tetragonal rutile SnO₂, interstitial zinc atom (Znᵢ), at the allowed chemical potentials that minimize its formation energy | r2SCAN with HSE06 band edges (remark: further charges may be stable) | formation energy with the Fermi level at midgap: -0.58 eV
SrHg₂O₂Cl₂ in P2₁/c, monoclinic, lithium on the mercury site (Li_Hg), 4e site (0.4, 0.67, 0.37), in equilibrium with the decomposition products of the host | r2SCAN with HSE06 band edges | formation energy with the Fermi level at midgap: 1.18 eV
Ba₃MgNb₂O₉ in P3̄m1, trigonal, titanium on the niobium site (Ti_Nb), at the allowed chemical potentials that minimize its formation energy | r2SCAN with HSE06 band edges | formation energy with the Fermi level at midgap: -0.16 eV
SrZr₄(PO₄)₆ in R3̄, rhombohedral, niobium on the zirconium site (Nb_Zr), Wyckoff position 6c at (0, 0, 0.36), growth conditions giving the defect its lowest formation energy | r2SCAN with HSE06 band edges | formation energy with the Fermi level at midgap: -0.43 eV
LaSbO₄ in P2₁/c, monoclinic, tungsten on the antimony site (W_Sb), at the allowed chemical potentials that minimize its formation energy | r2SCAN with HSE06 band edges (remark: further charges may be stable) | formation energy with the Fermi level at midgap: -0.29 eV
Ba2ZnN2 in I4/mmm, N vacancy, in the growth that favours it most | r2SCAN with HSE06 band edges (remark: further charges may be stable) | formation energy with the Fermi level at midgap: -0.40 eV
ZnWO₃F₂ in Cmcm, orthorhombic, tungsten-on-zinc antisite defect (W_Zn), at the allowed chemical potentials that minimize its formation energy | r2SCAN with HSE06 band edges (remark: further charges may be stable) | formation energy with the Fermi level at midgap: -2.08 eV
Ba₂Nb₂O₇ in Cmc2₁, orthorhombic, native niobium interstitial (Nbᵢ), at the allowed chemical potentials that minimize its formation energy | r2SCAN with HSE06 band edges (remark: further charges may be stable) | formation energy with the Fermi level at midgap: -5.22 eV
Al₃O₃N in R3̄m, rhombohedral, oxygen-on-nitrogen antisite defect (O_N), at the allowed chemical potentials that minimize its formation energy | r2SCAN with HSE06 band edges | formation energy with the Fermi level at midgap: -0.90 eV
ordered Mg₀.₅Cd₀.₅O in Cm, monoclinic, magnesium-on-cadmium antisite defect (Mg_Cd), 2a (0.75, 0, 0.23), allowed μi giving the lowest defect ΔHf | r2SCAN with HSE06 band edges | formation energy with the Fermi level at midgap: 0.20 eV
WOF4 in I4, Nb on W's site, in the growth that favours it most | r2SCAN+rVV10 with HSE06 band edges (remark: further charges may be stable) | formation energy with the Fermi level at midgap: 2.01 eV
InAlN2 in Pna21, O on N's site, site 4a at 0.06 0.6 0.35, in equilibrium with the phases into which the crystal would decompose | r2SCAN with HSE06 band edges | formation energy with the Fermi level at midgap: -0.25 eV
BaTa₂O₆ in P3̄1m, trigonal, native barium interstitial (Baᵢ), at the allowed chemical potentials that minimize its formation energy | r2SCAN with HSE06 band edges (remark: further charges may be stable) | formation energy with the Fermi level at midgap: 0.74 eV
Fr2ZrW3O12 in C2, W on Zr's site, in the growth that favours it most | r2SCAN with HSE06 band edges (remark: further charges may be stable) | formation energy with the Fermi level at midgap: -3.17 eV
Sr2Ge3O8 in C2/m, Al on Ge's site, site 4h at 0 0.26 0.5, in the growth that favours it most | r2SCAN with HSE06 band edges | formation energy with the Fermi level at midgap: 1.03 eV
La₂MgZnTe₅ in Cmc2₁, orthorhombic, gadolinium on the lanthanum site (Gd_La), 4a (0, 0.13, 0.38), allowed μi giving the lowest defect ΔHf | r2SCAN+rVV10 with HSE06 band edges | formation energy with the Fermi level at midgap: 0.22 eV